Simulation summary

At the HSE06 ΔSCF on r²SCAN+rVV10 geometries level, a C atom (in C4F6; bonded to 2 C and F) of reacted hexafluorobutadiene (turned into C5H3F6 (with CH3 from the slab, on Si)) on α-cristobalite SiO2(101) with 2.4 OSiMe3 and 2.4 OH per nm² (coverage 0.61 per nm²) (remark: its lab check passed, but had no case like this; one of several forms of this termination; other products may be lower) shows a core-level C 1s binding energy (from the vacuum level of the adsorbate-free surface, calibrated to one measured line) of 292.49 eV.
According to HSE06 ΔSCF on r²SCAN+rVV10 geometries, a C atom (in C5H7O2; bonded to H and 2 C) of reacted acetylacetone (enol) (split into C5H7O2 (on Hf) and H (on O)) on hydroxylated monoclinic HfO2(-111), with 2.3 terminal OH and 2.3 bridging OH per nm² (coverage 0.76 per nm²) (remark: its lab check passed, but had no case like this; other products may be lower) has a core-level C 1s binding energy (from the vacuum level of the adsorbate-free surface, calibrated to one measured line) of 289.54 eV.
According to PBEsol ΔSCF on r²SCAN+rVV10 geometries, a C atom (in C3H9Si; bonded to 3 H and Si; one of 3 alike) of the adsorbed product of the step SiMe3(NMe2) → SiMe3* + NMe2* on pristine ruthenium (0001) substrate (coverage 0.99 per nm²) (remark: its lab check passed, but had no case like this; the product may have lower forms) has a core-level C 1s binding energy (from the Fermi level, calibrated to one measured line) of 283.34 eV.
At the r²SCAN ΔSCF on r²SCAN+rVV10 geometries level, a C atom (in C3H5O2; bonded to 3 H and C) of reacted EtCOOH (split into C3H5O2 (on Al) and H (on O)) on clean α-Al2O3(0001) (coverage 0.73 per nm²) (remark: other products may be lower) shows a core-level C 1s binding energy (from the vacuum level of the adsorbate-free surface, calibrated to one measured line) of 290.34 eV.